Simulation summary

Task: estimate the r²SCAN+rVV10 result for B2O3 in R-3c (remark: doubtful).
Answer: hole mass (harmonic mean over directions) 1.872 m_e

Task: estimate the r²SCAN result for Zr4HfO10 in R-3m.
Answer: hole mass (harmonic mean over directions) 0.715 m_e

Task: estimate the AM05 result for TiO2 in Fm-3m (same cell size and shape as ZrO2).
Answer: hole mass (harmonic mean over directions) 0.575 m_e
Measurements on unstrained TiO2 (anatase, I41/amd) find a hole mass of 0.8 m_e (298 K).

Task: estimate the GGA-PBEsol result for GeSi2O6 in C222 (ε_[100] = +0.5%, uniaxial) (remark: doubtful).
Answer: hole mass (harmonic mean over directions) 2.784 m_e

Task: estimate the GGA-PBE result for Rb2ScAgBr6 in Fm-3m.
Answer: hole mass (harmonic mean over directions) 0.691 m_e

Task: estimate the GGA-PBEsol result for YSc3InN5 in Cm (-1% biaxial strain in the (010) plane).
Answer: hole mass (harmonic mean over directions) 0.583 m_e, energy relative to the unstrained cell 3.378 meV/atom and mean in-plane stress, positive in tension -4.321 GPa

Q: What does GGA-PBE give for YLuSi2O7 in C2?
A: The hole mass (harmonic mean over directions) is 2.507 m_e.

Q: What does r²SCAN+D3(BJ) give for tetragonal BiOBr in P4/nmm?
A: The hole mass (harmonic mean over directions) is 0.982 m_e.

Task: estimate the GGA-PBEsol result for HfZr2TiO8 in I-42m.
Answer: hole mass (harmonic mean over directions) 1.572 m_e

Q: What does r²SCAN give for Ge3HfTi2O9 in P4mm?
A: The hole mass (harmonic mean over directions) is 0.803 m_e.

Task: estimate the r²SCAN result for Hf3ZrO8 in P1 ((001) biaxial strain, ε∥ = +1.5%, ε⊥ = 0).
Answer: hole mass (harmonic mean over directions) 1.834 m_e, energy relative to the unstrained cell 8.238 meV/atom and mean in-plane stress, positive in tension 8.130 GPa

Task: estimate the WC result for BeCd2HgTe4 in Pmm2.
Answer: hole mass (harmonic mean over directions) 0.159 m_e

Task: estimate the GGA-PBE result for Sc2InAlN4 in C2/m ([100]–[010] shear strain: +3%).
Answer: hole mass (harmonic mean over directions) 0.630 m_e, energy relative to the unstrained cell 2.513 meV/atom and shear stress 2.407 GPa

Task: estimate the PBE+D3(BJ) result for CuPt-type InGaP2 (under biaxial strain of -1.5% in the (0001) plane).
Answer: hole mass (harmonic mean over directions) 0.170 m_e, energy relative to the unstrained cell 4.985 meV/atom and mean in-plane stress, positive in tension -2.369 GPa

Task: estimate the mBJ result for ScInN2 in C2/m (under biaxial strain of +4.5% in the (001) plane).
Answer: hole mass (harmonic mean over directions) 0.836 m_e

Q: What does GGA-PBE give for an isolated sheet of WSeTe (-2% in-plane biaxial strain)?
A: The hole mass (harmonic mean over directions) is 0.585 m_e, the energy relative to the unstrained cell is 10.78 meV/atom and the mean in-plane stress, positive in tension is -2.644 N/m.